Computed values

[PBEsol] orthorhombic ordered Ge₀.₁₂₅Si₀.₈₇₅ in Pmn2₁, orthorhombic, P-on-Ge substitution (P_{Ge}), 1 in 4 (remark: doubtful): substitutional energy = 0.1 eV
[HSE06] trigonal yttrium nickel aluminum germanide (Y₃NiAl₃Ge₂) in P31m, trigonal, Si-on-Ge substitution (Si_{Ge}), 1 in 6: substitutional energy = 0.2 eV
[mBEEF] ScNi2Cu4 in I4/mmm, Ta substituting for Sc, 1 in 4 (remark: doubtful: it includes the strain energy of another functional's geometry): substitutional energy = 2.1 eV
[HSE06] orthorhombic Ba-Pt-Au compound Ba₂Pt₅Au₅ in Pmmm, orthorhombic, Pd-on-Au substitution (Pd_{Au}) (6-fold site), 1 in 10 (remark: doubtful: it includes the strain energy of another functional's geometry): substitutional energy = 0.1 eV
[HSE06] tetragonal yttrium rhodium germanide (YRh₄Ge₂) in P4₂/mnm, tetragonal, Pt-on-Rh substitution (Pt_{Rh}), 1 in 16 (remark: doubtful: it includes the strain energy of another functional's geometry): substitutional energy = -0.2 eV
[PET-OMAD-S (machine-learned potential)] tetragonal Rh₃BSn in I4/mcm, tetragonal, Sb-on-Sn substitution (Sb_{Sn}), 1 in 6: substitutional energy = 0.4 eV
[PBEsol] trigonal Cu-Al compound Cu₂Al₃ in P3̄m1, trigonal, Ge-on-Cu substitution (Ge_{Cu}), 1 in 12 (remark: doubtful): substitutional energy = 1.7 eV
[rev-vdW-DF2] HfZr2TiSe8 in P3m1, Cl substituting for Se (site 7 of 8), 1 in 32 (remark: doubtful: it includes the strain energy of another functional's geometry): substitutional energy = -0.6 eV
[BEEF-vdW] tetragonal niobium chromium nitride (Nb₃Cr₅N₄) in P4mm, tetragonal, Fe-on-Cr substitution (Fe_{Cr}) (site 2 of 5), 1 in 20 (remark: doubtful: it includes the strain energy of another functional's geometry): substitutional energy = 0.5 eV
[PBEsol] chalcopyrite ZnGeAs₂, Ir-on-Zn substitution (Ir_{Zn}), 1 in 8 (remark: doubtful): substitutional energy = 1.2 eV
[r2SCAN+rVV10] NbRh in Pmma, Cr substituting for Nb (site 1 of 2), 1 in 12 (remark: doubtful: it includes the strain energy of another functional's geometry): substitutional energy = 0.7 eV
[HSE06] CdZn3S2Te2 in P3m1, Se substituting for Te (site 1 of 2), 1 in 8 (remark: doubtful: it includes the strain energy of another functional's geometry): substitutional energy = -0.6 eV
[PET-OMat-S (machine-learned potential)] tetragonal Ti-Ir-Al compound TiIr₂Al in I4/mmm, tetragonal, Ru-on-Ir substitution (Ru_{Ir}), 1 in 16: substitutional energy = 0.3 eV
[r²SCAN] Zn8S3Se2Te3 in Pm, P substituting for Se (site 2 of 2), 1 in 4: substitutional energy = 1.7 eV
[PBEsol] Fe2Co in P-3m1, Ni substituting for Co, 1 in 9: substitutional energy = 0.3 eV
[optB88-vdW] tetragonal ordered CsCaP₀.₅As₀.₅ in P4mm, tetragonal, Na-on-Ca substitution (Na_{Ca}), 1 in 8 (remark: doubtful: it includes the strain energy of another functional's geometry): substitutional energy = 2.1 eV